{"compound": "Lu3Ru3GeAs2", "space_group": "P3m1", "method": "r2SCAN", "net magnetic moment [μB/atom]": 0.00}
{"compound": "Sr(PF6)Cl", "space_group": "Pnma", "method": "r2SCAN", "formation energy [eV/atom]": -3.11}
{"compound": "Li2SrMgSb2", "space_group": "P3m1", "method": "r2SCAN", "net magnetic moment [μB/atom]": 0.00}
{"compound": "CaNiSn", "space_group": "Pnma", "method": "r2SCAN", "volume [Å³/atom]": 20.8}
{"compound": "Zr4C3H", "space_group": "R-3m", "method": "r2SCAN", "density [g/cm³]": 6.42, "energy above competing phases [meV/atom]": 76, "cohesive energy [eV/atom]": 6.87, "states at Fermi level [per eV per atom]": 0.39}
{"compound": "CaYPS", "space_group": "P4/mmm", "method": "HSE06", "computed band gap [eV]": 0.47}
{"compound": "elpasolite K2NaScF6", "method": "HSE06", "computed least direct gap [eV]": 9.18}
{"compound": "BaGaH5", "space_group": "P63mc", "method": "r2SCAN", "volume [Å³/atom]": 13.8}